transition-state theory on rev-vdW-DF2//r2SCAN+rVV10 (no better than guessing on published processes) gives the initial uptake of (cyclopentadienyl)tris(dimethylamido)hafnium with no inhibitor on clean Cu(111) vs. amorphous SiO2 with 4.1 OH/nm² (10 Pa precursor partial pressure) (remark: this method missed its lab check on sticking probabilities; first steps on ideal surfaces, not a film's selectivity; one patch of a glass that a learned potential made; the slab has a lower form; this approach missed its lab check on selectivity; uptake on Cu(111) may be too high) a log10 uptake rate on Cu(111) minus log10 uptake rate on SiO2 at 150 °C of -1.6, a log10 uptake rate on Cu(111) minus log10 uptake rate on SiO2 at 250 °C of -2.5 and a log10 uptake rate on Cu(111) minus log10 uptake rate on SiO2 at 350 °C of -3.1.